Calculations on an O atom (bonded to 1 In and 2 Ga; 3.43 Å from the defect) at an O vacancy holding two H (charge +2; as one H on metal and a hydroxyl; the missing O was bonded to 2 Ga and 1 Zn; nearest metals Ga at 1.8 Å, Zn at 2.0 Å, Ga at 2.7 Å, Zn at 3.1 Å and Zn at 3.6 Å) in amorphous InGaZnO4 of low density (5.24 g/cm³) with LAK on r2SCAN geometries (remark: such values missed their lab check; a learned potential made the glass) yield a C_Q (e²qQ/h) of ¹⁷O of 5.21 MHz.